First-principles data

crystal; space group; case; theory; remark; result
Cr₆SiSn; Pm3̄, No. 200; -; r²SCAN; -; volume 12.4 Å³/atom
Hf5Ti2C7; P-1; neutral Ti-on-Hf antisite (site 1 of 3), 42-atom cell, from the pure elements; HSE06; doubtful: it includes the strain energy of another functional's geometry; defect formation energy 0.35 eV